Simulation summary

crystal, space group, method, result
La2Be2GeSi, P63mc, DFT (PBEsol), "mean linear thermal expansion at 300 K in the full quasi-harmonic approximation by PBEsol 9.3 10⁻⁶/K; share of the positive part of the expansion at 300 K that modes with a negative Grüneisen parameter cancel, by PBEsol 1 %; lowest thermal expansion in any direction at 300 K by PBEsol 8.0 10⁻⁶/K; highest thermal expansion in any direction at 300 K by PBEsol 11.1 10⁻⁶/K"
ReN2 (rhenium dinitride), P21/c, DFT (PBEsol), "mean linear thermal expansion at 300 K in the full quasi-harmonic approximation by PBEsol 3.3 10⁻⁶/K; share of the positive part of the expansion at 300 K that modes with a negative Grüneisen parameter cancel, by PBEsol 0.00 %"